Formula & Space group & System & Method & Result \\
\hline
Ag$_2$BiAsO$_6$ & C2 & +2.4% uniaxial strain along [100], other dimensions held & PBEsol & lowest optical phonon frequency at Γ (imaginary shown as negative) 61.65 cm^-1 \\
HfGe3O8 & Pm & - & PBEsol & lowest optical phonon frequency at Γ (imaginary shown as negative) 76.74 cm^-1; orientationally averaged electronic relative permittivity ε$_r$,∞ 3.466; directionally averaged long-wavelength refractive index 1.862 \\
Ti$_3$MoC$_3$N & Amm2 & - & PBEsol & lowest optical phonon frequency at Γ (imaginary shown as negative) 169.4 cm^-1; electron-phonon coupling strength λ 0.628; mean free path l$_e$ of conduction electrons at 300 K 4.178 nm \\
Nb$_2$GaSb$_3$ & P$\bar{4}$m2 & - & PET-OMAD-S (machine-learned potential) & lowest optical phonon frequency at Γ (imaginary shown as negative) 94.77 cm^-1 \\
VRu$_2$Zn & P4/mmm & at 4 GPa & r²SCAN & lowest optical phonon frequency at Γ (imaginary shown as negative) 99.74 cm^-1 \\
Sn$_2$SeTe & R$\bar{3}$m & - & PBEsol & lowest optical phonon frequency at Γ (imaginary shown as negative) 26.74 cm^-1 \\
ZnAlAsS & R3m & - & PBEsol & lowest optical phonon frequency at Γ (imaginary shown as negative) 68.49 cm^-1 \\
RbCaH$_2$F & P4/mmm & - & PBEsol & lowest optical phonon frequency at Γ (imaginary shown as negative) 65.24 cm^-1; orientationally averaged electronic relative permittivity ε$_r$,∞ 2.894; directionally averaged long-wavelength refractive index 1.701; birefringence (n$_e$ − n$_o$) -0.040 \\
NbSi2 & Cmcm & +2.4% biaxial strain in the (001) plane, other dimensions held & HSE06 & lowest optical phonon frequency at Γ (imaginary shown as negative) 91.20 cm^-1 \\
Ba$_2$Ir$_2$RhAuB$_4$ & C222 & - & PET-OMat-S (machine-learned potential) & lowest optical phonon frequency at Γ (imaginary shown as negative) 66.99 cm^-1 \\
MgCd$_2$Se$_3$ & Cmc2$_1$ & +1% biaxial strain in the (001) plane & PBEsol & lowest optical phonon frequency at Γ (imaginary shown as negative) 37.21 cm^-1 \\
HfSe$_3$ (hafnium triselenide) & P2$_1$/m & +1.5% shear strain between [100] and [010] & rVV10 & lowest optical phonon frequency at Γ (imaginary shown as negative) 42.98 cm^-1 \\
PdAuIn$_2$ & P4/mmm & - & PBEsol & lowest optical phonon frequency at Γ (imaginary shown as negative) 59.11 cm^-1 \\
TiAgZn2 & Fm-3m & on the lattice of ZrAgZn2 & LDA & lowest optical phonon frequency at Γ (imaginary shown as negative) 135.9 cm^-1 \\
RbMg$_4$P$_2$Sb & P4/mmm & - & PET-OMat-S (machine-learned potential) & lowest optical phonon frequency at Γ (imaginary shown as negative) 22.04 cm^-1; average lattice thermal conductivity at 300 K 1.320 W/m-K; κ$_{lat}$ ⊥ c at 300 K 1.845 W/m-K; c-axis lattice thermal conductivity at 300 K 0.271 W/m-K; mean κ$_{lat}$ of the monoisotopic crystal at T = 300 K 1.351 W/m-K \\
beta-mercury sulfide & - & -1% uniaxial strain along [001] & PET-MAD-S 1.6+D3(BJ) (machine-learned potential) & lowest optical phonon frequency at Γ (imaginary shown as negative) 154.9 cm^-1 \\
VC (vanadium carbide) & Cmcm & on the lattice of VB & PET-OMat-S (machine-learned potential) & lowest optical phonon frequency at Γ (imaginary shown as negative) 187.1 cm^-1 \\
Pb$_4$CGe$_3$ & P$\bar{4}$m2 & - & r²SCAN & lowest optical phonon frequency at Γ (imaginary shown as negative) 27.67 cm^-1 \\
In2BiAs & I-42d & - & LDA & lowest optical phonon frequency at Γ (imaginary shown as negative) 32.48 cm^-1 \\
Mo$_2$IrRh & Cmmm & - & PBEsol & lowest optical phonon frequency at Γ (imaginary shown as negative) 114.6 cm^-1; electron-phonon coupling strength λ 0.344; mean free path l$_e$ of conduction electrons at 300 K 13.26 nm \\
Na$_2$HgSiS$_4$ & I$\bar{4}$2m & on the lattice of Ag2HgSiS4 & r²SCAN & lowest optical phonon frequency at Γ (imaginary shown as negative) 20.74 cm^-1 \\
CuHf$_2$As$_3$ & P$\bar{4}$m2 & - & PBEsol & lowest optical phonon frequency at Γ (imaginary shown as negative) 60.96 cm^-1 \\
Li$_3$AgI$_4$ & I$\bar{4}$2m & - & r²SCAN & lowest optical phonon frequency at Γ (imaginary shown as negative) 35.91 cm^-1; orientationally averaged electronic relative permittivity ε$_r$,∞ 3.370; directionally averaged long-wavelength refractive index 1.836; birefringence (n$_e$ − n$_o$) -0.003 \\
Lu$_6$Al$_2$O & Fm$\bar{3}$m & - & HSE06 & lowest optical phonon frequency at Γ (imaginary shown as negative) 35.24 cm^-1 \\